Calculated properties

TiZr2S3Se3, tin substituting for zirconium (Sn(Zr)) (next to 3 S and 3 Se) in a sheet, 1 of 6 replaced; r2SCAN; conduction band minimum below the vacuum level: 5.77 eV
HgSnS [P21/m], (010) surface, 11.9 Å film; HSEsol; conduction band minimum below the vacuum level: 4.10 eV
CoTeMoO6, neutral oxygen-site vacancy (V(O)) (1-fold site) in a sheet, simulation box of 36 atoms; r2SCAN+rVV10 (remark: not the ground state; doubtful); conduction band minimum below the vacuum level: 4.48 eV
WSTe, neutral S-on-W antisite (6-fold site) in a sheet, 36-atom cell; PBEsol; conduction band minimum below the vacuum level: 4.24 eV
(10-11)-oriented ilmenite-type SnCaO3 surface, 9.1-Å-thick slab; LDA; conduction band minimum below the vacuum level: 3.15 eV
(100)-oriented Al3YO6 surface [C2/c], 9.6-Å-thick slab; r2SCAN+D3(BJ)-ATM; conduction band minimum below the vacuum level: 2.00 eV
In2Te5(II), atomically thin sheet, number of layers: 1; rVV10; conduction band minimum below the vacuum level: 4.10 eV
(010)-oriented TaGaO4 surface [Pna21], 13.9-Å-thick slab; r2SCAN; conduction band minimum below the vacuum level: 4.58 eV